DFT results

sodium iron arsenide (NaFeAs) (space group No. 129), (100) face, 9.7 Å thick film; WC (remark: doubtful); DOS near EF (about ±0.2 eV): 1.003 states/eV per atom
hafnium telluride (HfTe2) (space group No. 164), nanosheet, 2L; PBE+D3(BJ); DOS near EF (about ±0.2 eV): 0.271 states/eV per atom
zirconium telluride (Zr5Te4) (space group No. 87), (110) face, 22.8 Å thick film; PBEsol; DOS near EF (about ±0.2 eV): 0.578 states/eV per atom
gamma-TiAl (space group P4/mmm), (110) surface, 12.0 Å film; LDA; DOS near EF (about ±0.2 eV): 0.857 states/eV per atom
gamma′-NbCo3, (111) face, 8.3 Å thick film; vdW-DF-cx; DOS near EF (about ±0.2 eV): 1.626 states/eV per atom
titanium rhenium silicide (TiReSi) (space group No. 189), (10-10) face, 7.9 Å thick film; r²SCAN; DOS near EF (about ±0.2 eV): 0.741 states/eV per atom
Li-Cd compound LiCd, (111) slab, roughly 8 Å in thickness, outermost Cd sites occupied by In; PBE+D3(BJ); DOS near EF (about ±0.2 eV): 0.433 states/eV per atom
tungsten molybdenum carbide (WMoC) (space group No. 156); PBEsol; DOS near EF (about ±0.2 eV): 0.465 states/eV per atom; average electron speed at the Fermi level: 6.569 10⁵ m/s